Pb2InNbO6 (space group Amm2) (+2% biaxial strain in the (100) plane, other dimensions held) was studied in DFT-PBE, where its electron effective mass equals 0.77 m₀.
Within DFT-PBE, the thulium iron antimonide TmFe₂Sb₂ (space group P4/nmm) is found to have a lattice parameter along the a axis of 4.276 Å and a c-axis length of 10.67 Å.
GaB₅N₃P₃ (space group P3m1) (under an applied pressure of 3 GPa) was studied in GFN1-xTB (tight binding), where its DOS within ~0.4 eV of E_F equals 0.091 states/eV per atom.
TiWSi4 (space group F222) (+1.6% biaxial strain in the (001) plane, other dimensions held) was studied in DFT-PBEsol, where its avg. NN distance r_NN equals 2.517 Å, its shortest bond length from Ti to its first coordination sphere equals 2.556 Å and its maximum first-shell bond length around titanium equals 3.208 Å.